Calculated properties

With PBEsol, we obtain for TiSiO4 in Cmmm (remark: doubtful: it includes the strain energy of another functional's geometry) an enthalpy of formation of -2.91 eV/atom.
Calculations on bismuth sesquioxide (Bi2O3) in R-3c with PBEsol (remark: doubtful: it includes the strain energy of another functional's geometry) yield an enthalpy of formation of -1.21 eV/atom. As measured, Bi2O3 (monoclinic, P21/c) has a formation enthalpy of -574 kJ/mol (298 K).
Calculations on I6 Mn1 Nb1 in P-31m with LDA (remark: doubtful: it includes the strain energy of another functional's geometry) yield an enthalpy of formation of -0.74 eV/atom.
With PBE, we obtain for yttrium orthoscandate (YScO3) in R-3c (remark: doubtful: it includes the strain energy of another functional's geometry) an enthalpy of formation of -3.46 eV/atom.
Calculations on Co10 Cr1 Mn4 Si5 in R-3m with PBE yield an enthalpy of formation of -0.42 eV/atom.
With MACE-MPA-0 (machine-learned potential), we obtain for Ni2 Sb2 Sr1 Zr1 in R3m an enthalpy of formation of -0.68 eV/atom.
With PET-OMAD-S (machine-learned potential), we obtain for Cu1 S2 Zn1 in C2/m an enthalpy of formation of -0.33 eV/atom.
With PBE+D3(BJ), we obtain for Na2Al2SSe3 in P3m1 an enthalpy of formation of -0.87 eV/atom.
With PBE+D3(BJ), we obtain for Pt4 S1 Se4 Te3 in Cm an enthalpy of formation of -0.36 eV/atom.
Calculations on Ge1 Hf1 O8 Sn2 in Cm with rSCAN (remark: doubtful: it includes the strain energy of another functional's geometry) yield an enthalpy of formation of -2.29 eV/atom.
With SCAN, we obtain for Cd3 Pd3 Sb2 in Pm (remark: doubtful: it includes the strain energy of another functional's geometry) an enthalpy of formation of -0.27 eV/atom.
With MACE-MPA-0 (machine-learned potential), we obtain for GaSc3O6 in R3 an enthalpy of formation of -3.23 eV/atom.
Calculations on Mn2 Ni3 Pt3 in P4mm with LDA (remark: doubtful: it includes the strain energy of another functional's geometry) yield an enthalpy of formation of -0.10 eV/atom.
Calculations on C2 Mn1 Sc1 in R-3m with PBEsol yield an enthalpy of formation of -0.16 eV/atom.
With PBEsol, we obtain for Ca2 Mg1 O6 Os1 in Fm-3m an enthalpy of formation of -2.23 eV/atom.
Calculations on As1 Ba1 P1 Zn2 in P3m1 with MACE-MPA-0 (machine-learned potential) yield an enthalpy of formation of -0.64 eV/atom.
Calculations on Hf1 Se6 Ti1 Zr1 in P3m1 with PBE yield an enthalpy of formation of -0.91 eV/atom.
Calculations on CdCu3S4 in P3m1 with WC (remark: doubtful: it includes the strain energy of another functional's geometry) yield an enthalpy of formation of -0.26 eV/atom.
Calculations on BeTm2Co2Zn in P21/m with PBE yield an enthalpy of formation of -0.26 eV/atom.
Calculations on B1 C2 Ga2 in I4/mmm with SevenNet-l3i5 (machine-learned potential) yield an enthalpy of formation of 0.56 eV/atom.
With MACE-MPA-0+D3(BJ) (machine-learned potential), we obtain for H2 Li1 N1 in Pccn an enthalpy of formation of -0.64 eV/atom. Measurements on H2 Li1 N1 (I-4) find a formation enthalpy of -179.5 kJ/mol, or -0.4651 eV/atom (single crystal, 298 K).
With PBE, we obtain for Fe3 Mn1 in P-6m2 (remark: doubtful: it includes the strain energy of another functional's geometry) an enthalpy of formation of 0.09 eV/atom.
With PET-OMat-S (machine-learned potential), we obtain for Pb2 Sr1 V1 in I4/mmm an enthalpy of formation of 0.08 eV/atom.
With rev-vdW-DF2, we obtain for Hf1 Pt1 S4 in P2/m an enthalpy of formation of -1.02 eV/atom.
With PBE, we obtain for Ga3 O12 Sc3 W1 in R3 (remark: doubtful: it includes the strain energy of another functional's geometry) an enthalpy of formation of -2.52 eV/atom.
Calculations on Cr1 F6 Na1 Rb2 in Fm-3m with PBE+U yield an enthalpy of formation of -3.13 eV/atom.
With PBE, we obtain for Al2 Ga4 P3 Sb3 in P-4m2 an enthalpy of formation of -0.25 eV/atom.
Calculations on Al2 Ga1 P3 in Imm2 with PET-OMAD-S (machine-learned potential) yield an enthalpy of formation of -0.51 eV/atom.
Calculations on As6 In1 Sc2 Y3 in P3m1 with WC (remark: doubtful: it includes the strain energy of another functional's geometry) yield an enthalpy of formation of -1.26 eV/atom.
Calculations on O6 Pb2 Sb1 V1 in Pmm2 with LAK (remark: doubtful: it includes the strain energy of another functional's geometry) yield an enthalpy of formation of -1.81 eV/atom.
With SevenNet-0 (machine-learned potential), we obtain for Co1 Fe5 Mn1 Pt1 in P4/mmm an enthalpy of formation of -0.11 eV/atom.
Calculations on Co2 Cu1 Ta1 in P3m1 with PBE (remark: doubtful: it includes the strain energy of another functional's geometry) yield an enthalpy of formation of 0.26 eV/atom.